Simulation summary

RPBE//rev-vdW-DF2 gives the reaction Ru(chd)(CO)3* → Ru(chd)(CO)2* + CO* on Ru(0001) (chd: 1,3-cyclohexadiene) a barrier height from the adsorbed reactant to the transition state of 0.14 eV and a transition-state energy relative to the gas-phase reactant of -1.05 eV.
r2SCAN gives an In atom (bonded to 6 O; 3.60 Å from the defect) at interstitial H (charge -1; as H on metal; nearest metals Zn at 1.7 Å, In at 2.0 Å, Zn at 2.7 Å, In at 2.8 Å and In at 3.2 Å) in In-Zn-O in the amorphous phase (In:Zn at. ratio 2:1) (remark: not checked against measurements; a learned potential made the glass; usually not the lowest form at this charge; without the cell's charged background, about 0.2 eV higher per unit of positive charge; with the core hole its sign may differ) an initial-state contribution to the In 1s binding energy shift from the average over In atoms in the defect-free film of -0.15 eV and a change in the atom's initial-state In 1s binding energy on introducing the defect of 0.02 eV.
harmonic transition-state theory on optB88-vdW//rev-vdW-DF2 gives the reaction SiHF2* → SiF2* + H* on Si-terminated MnP-type RhSi(011) (axes b < a < c) (remark: the same calculation in rev-vdW-DF2 missed its lab check on barriers) a log10(kf/s⁻¹) at 200 °C of 10.8, a log10(kf/s⁻¹) at 300 °C of 11.2, a log10(kf/s⁻¹) at 400 °C of 11.6 and a log10 of the reverse rate constant in s⁻¹ at 300 °C, per site at unit coverages of 8.9.
CCSD(T)//ωB97X-D3(BJ) gives the gas-phase dissociation SiCl2(SMe) → SiCl2 + SMe (remark: not checked against measurements) a BDE(0 K) of 1.88 eV.
r2SCAN ΔSCF gives a Ga atom (with a share of the trapped electrons; neighbours O at 1.88, 1.90 and 1.95 Å; nearest metal Ga at 2.40 Å; 2.98 Å from the defect) at an O vacancy holding one H (charge -1; as H on metal; the missing O was bonded to 3 Ga; nearest metals Ga at 1.9 Å, Ga at 1.9 Å, Ga at 2.3 Å, Zn at 3.2 Å and Ga at 3.3 Å) in amorphous Ga-Zn oxide (Ga:Zn = 2:1) (remark: not checked against measurements; a learned potential made the glass; metals trap two of the electrons, and in HSE06 such forms are almost never as stable as charge +1; without the cell's charged background, about 0.2 eV higher per unit of positive charge) a core-electron binding energy shift ΔCEBE of Ga 2p from the Ga mean in the defect-free film of -0.58 eV.
ωB97M-V//ωB97X-D3(BJ) predicts that the gas-phase dissociation WO2H(OiPr) → WO2(OiPr) + H (remark: not checked against measurements) has a BDE(0 K) of 3.45 eV.
rev-vdW-DF2//r2SCAN+rVV10 predicts that the ligand transfer F* + Al(CH3)3 → CH3* + AlF(CH3)2, which hands CH3 to a top Si atom (originally bonded to 3 N and 1 F) on β-Si₃N₄(0001) facet functionalized with F at 6.0/nm² and NH at 6.0/nm² (1.50 nm^2 surface supercell) (remark: r2SCAN+rVV10 missed its lab check on barriers; a higher saddle may lie on the way) has an activation barrier relative to the adsorbed state of 1.42 eV, an energy of the transition state relative to the isolated reactants of 0.84 eV, a reverse activation barrier relative to the adsorbed products of 1.71 eV and an overall barrier including desorption (largest rise from any state to a later one) of 1.42 eV.
B2GP-PLYP-D3(BJ)//ωB97X-D3(BJ) predicts that the removal of one bromine atom from an isolated AuBr₃ molecule to leave AuBr₂ (remark: not checked against measurements; includes a large, rough spin-orbit shift) has a BDE(0 K) of 0.96 eV.
a collision-limit estimate on ωB97M(2)//PBE0-D3(BJ) gives the gas-phase reaction SnF2Cl2 → SnF2Cl + Cl (remark: not checked against measurements) an upper-bound log10 k(p→∞) at 200 °C, with k in s⁻¹ of -21.6, an upper-bound log10 k(p→∞) at 300 °C, with k in s⁻¹ of -14.8 and an upper-bound log10 k(p→∞) at 400 °C, with k in s⁻¹ of -10.0.
binary-encounter-Bethe (BEB) theory on Hartree-Fock orbitals with an ωB97M-V threshold predicts that gaseous SiCl2Br (name: bromodichlorosilyl radical) (remark: not checked against measurements) has an electron-impact ionisation rate coefficient for Maxwellian electrons at kT = 2 eV of 3e-16 m³/s, an electron-impact ionisation rate coefficient for Maxwellian electrons at kT = 3 eV of 2.6e-15 m³/s, an electron-impact ionisation rate coefficient for Maxwellian electrons at kT = 5 eV of 1.7e-14 m³/s and an electron-impact ionisation rate coefficient for Maxwellian electrons at kT = 10 eV of 9.1e-14 m³/s.
B3LYP-D4/C-PCM predicts that the third transition state in the aqueous cleavage of the Si-O bond of Si(OH)2-O in the ring Si(OH)2O(SiH2O)2 (a cluster model of strained SiO2) by water (3 further explicit waters, in pure water, associative path; at this point: Si-O breaks and H transfer) has a Si-O bond distance (bond to the leaving group) of 1.949 Å and an unsigned wavenumber of the imaginary mode of 571 cm⁻¹.
scalar-relativistic r2SCAN gives an isolated pair of neutral Hg and Pb atoms (lowest electronic state found, the interaction energy over the bare nuclei's repulsion) (remark: not checked against measurements) an interatomic screening function at 1 Å separation of 0.00440 and an interatomic screening function at 1.1 Å separation of 0.00313.
r2SCAN+rVV10 gives the reaction O-SiMe3* + H2O → O-H* + SiMe3(OH) (inhibitor's displacement; following O-H* + SiMe3(NMe2) → O-SiMe3* + HNMe2; the grafted Si is bonded to one O of the surface) on hydroxylated α-Al₂O₃(0001) with 15.3 bridging OH/nm² (periodic surface cell, 1.37 nm²) (remark: other bonds change too; the saddle covers only part of the step) a d(H–O) at the TS (bond formed) of 1.02 Å, a d(Si–O) at the TS (bond formed) of 2.26 Å, a R(Si-O) in the transition-state geometry, bond broken of 1.78 Å, a R(H-O) in the transition-state geometry, bond broken of 1.56 Å and a lower bound on the imaginary mode frequency at the first-order saddle point of 169 cm⁻¹.
LAK on r2SCAN geometries gives a Zn atom (bonded to 4 O; 3.03 Å from the defect) at an O vacancy holding two H (charge 0; as two H on metals; the missing O was bonded to 1 In, 1 Ga and 2 Zn; nearest metals Zn at 2.0 Å, Zn at 2.0 Å, Ga at 2.5 Å, In at 2.8 Å and Zn at 3.1 Å) in amorphous In-Ga-Zn oxide (In:Ga:Zn = 2:1:2) (remark: such values missed their lab check; a learned potential made the glass; includes a lasting rearrangement of the glass) an electric quadrupole interaction constant C_Q(⁶⁷Zn) of -20.0 MHz.
binary-encounter-Bethe (BEB) theory on Hartree-Fock orbitals with an ωB97M-V threshold predicts that gaseous NbI (name: niobium monoiodide) (remark: not checked against measurements; Hartree-Fock's electronic state may differ from DFT's) has an electron-impact ionisation rate coefficient for Maxwellian electrons at kT = 2 eV of 1.3e-15 m³/s, an electron-impact ionisation rate coefficient for Maxwellian electrons at kT = 3 eV of 7.3e-15 m³/s, an electron-impact ionisation rate coefficient for Maxwellian electrons at kT = 5 eV of 3.3e-14 m³/s and an electron-impact ionisation rate coefficient for Maxwellian electrons at kT = 10 eV of 1.2e-13 m³/s.
r2SCAN+rVV10//rev-vdW-DF2 gives the reaction CH2C(C)CH2* + O* → CH2C(C)CH* + OH* on Mo(111) (remark: not checked against measurements) a ΔEr (each adsorbed species calculated separately) of 0.12 eV.
PBEsol gives HfO₂ in the tetragonal P42/nmc phase with 6.25% gadolinium and 6.25% niobium substitution on the cation sublattice (cell and ions relaxed to zero stress, single Hf₂₈Gd₂Nb₂O₆₄ SQS cell) (remark: not checked against measurements; the tetragonal cell is distorted, and is tetragonal only on average) an average high-frequency dielectric constant ε∞ of 5.22.
r2SCAN predicts that chlorine substituting for oxygen in amorphous indium gallium zinc oxide (In:Ga:Zn = 5:1:6) (charge -1, as a chloride ion, with two electrons trapped near it, with Cl bonded to Zn at 2.34 Å, Zn at 2.40 Å, In at 2.84 Å) (remark: a learned potential made the glass; in a larger cell the conduction band may take its electrons) has an ω_max of the defect (harmonic, host fixed) of 276 cm⁻¹ and a Bader charge on that Cl atom of -0.68 e.
HSE06 gives the S(Si)–Cᵢ complex in diamond cubic silicon in Fd-3m (charge +1, spin 1/2, about Cs symmetry, nucleus: Si with 1 C at 1.89 Å and 3 Si at 2.35 to 2.43 Å, 1.89 Å from the atom with the most spin) a net unpaired spin inside the atomic Voronoi polyhedron of 0.006 electrons, a s contribution to the site's PAW-sphere spin magnetisation of -0.004 electrons, a p-orbital spin population in the atom's PAW sphere of -0.011 electrons and a Nd↑ − Nd↓ in the atom's PAW sphere of 0.010 electrons.
rev-vdW-DF2 gives atomic H adsorbed on Al/Ni-terminated NiAl(110) precovered with 3.7 (Cp) per nm² (cell cross-section 1.64 nm^2) (remark: this method missed its lab check on clean surfaces) a formation energy referenced to gas-phase H₂ of -0.29 eV.
r2SCAN+rVV10 predicts that GaEt3 adsorbed on hydroxylated monoclinic HfO2(-111), with 2.3 terminal OH, 2.3 bridging OH and 2.3 H2O per nm² (molecularly adsorbed at 0.76 per nm²) (remark: a bond of the surface opens) has a total Bader charge summed over the adsorbate atoms, net of nuclear charge of -0.04 e and an adsorption-induced vacuum level shift of 0.12 eV.
rev-vdW-DF2//r2SCAN+rVV10 predicts that the etch step HCl(g) → Cl (on 1 Ti) + H (on 1 C) (HCl breaking its H-Cl bond) on bare TiC(100) surface (1.21 nm^2 surface supercell) (remark: not checked against measurements) has a reaction energy relative to the separated reactants of -1.11 eV.
RPBE//rev-vdW-DF2 gives the dissociation step acacH(ad) → acac(ad) + H(ad) on the Pt(111) facet (Hacac: acetylacetone (enol), acac: acetylacetonate) (remark: the reactant is unbound in this method, so this means little) a barrier height from the adsorbed reactant to the transition state of 0.45 eV.
HSE06 predicts that the Pb(Sn) defect in rutile tin dioxide in P4₂/mnm (each chemical potential set to the energy per atom of the pure element) (remark: not checked against measurements) has a formation energy for EF in the middle of the band gap of 2.95 eV, a stable charge state q at midgap EF of 0.00 e and an E_form at the VBM (q = 0) of 2.95 eV.